amorphous InGaZnO4 of low density (5.53 g/cm³), hydroxyl's O at interstitial H (charge +1)
functional: LAK on r2SCAN geometries
remark: such values missed their lab check; a learned potential made the glass; some sites aren't minima in HSE06; some sites include a lasting rearrangement of the glass
site-averaged magnitude of C_Q for ¹⁷O coordinated to 2 In and 1 Zn (5 sites): 5.51 MHz
size of the quadrupole coupling C_Q of ¹⁷O (mean over the 3 sites where it's bonded to 3 In): 5.76 MHz
site-averaged magnitude of C_Q for ¹⁷O coordinated to 1 In and 1 Ga (4 sites): 6.51 MHz
size of the quadrupole coupling C_Q of ¹⁷O (mean over the 3 sites where it's bonded to 1 In, 1 Ga and 1 Zn): 5.61 MHz